First-principles data

- TlGeTe3 [P2_1/m]: DFT-r2SCAN (remark: doubtful: it includes the strain energy of another functional's geometry) E_f 0.02 eV per atom
- MgIr2O6 [P4_2/mnm]: LAK (remark: doubtful: it includes the strain energy of another functional's geometry) E_f -1.44 eV per atom
- SrBiSeS [R3m]: mBEEF E_f -1.02 eV per atom
- Cu2AlIn5P4S4 [I-42m]: DFT-r2SCAN E_f -0.54 eV per atom